DFT results

* a-SiO2 with an OH site density of 4.1 sites/nm², (cyclopentadienyl)trimethoxohafnium adsorbed on a full inhibitor layer of acetic acid (bound by AcOH + OH* → C2H3O2* + H2O; 3.4 per nm²), less one molecule per cell,, 1.45 nm² cell: transition-state theory on r²SCAN+rVV10 (remark: not checked against measurements; one patch of a glass that a learned potential made; the slab has a lower form; with estimated vibrations) Arrhenius activation energy of molecular desorption (250 °C) 1.11 eV, log10 of the prefactor of molecular desorption in s⁻¹ (250 °C) 21.8, log10 of the rate constant of molecular desorption in s⁻¹ (150 °C) 8.6, log10 of the rate constant of molecular desorption in s⁻¹ (250 °C) 11.1, log10 of the rate constant of molecular desorption in s⁻¹ (350 °C) 12.8